formula & system & method & remark & result \\
\hline
non-crystalline Ga-Zn oxide of metal composition Ga:Zn = 1:1 & O atom (bonded to 2 Ga and 1 Zn; 3.34 Å from the defect) at interstitial H (charge -1; as a hydroxyl; nearest metals Zn at 2.4 Å, Ga at 2.5 Å, Ga at 2.6 Å, Zn at 2.7 Å and Ga at 3.0 Å) & r2SCAN & not checked against measurements; a learned potential made the glass; metals trap two of the electrons; includes a lasting rearrangement of the glass; without the cell's charged background, about 0.2 eV higher per unit of positive charge; with the core hole its sign may differ & initial-state chemical shift of the O 1s binding energy from its mean in the defect-free film 0.00 eV; O 1s binding energy shift in the initial-state approximation, relative to the same atom without the defect -0.17 eV \\
the transition state of the gas-phase ligand exchange HfHI3 + SiH4 → HfH2I2 + SiH3I & singlet path & ωB97X-D3(BJ) & - & forming Si–I bond length 2.65 Å; Si–I Mayer bond order (forming bond) 0.74 \\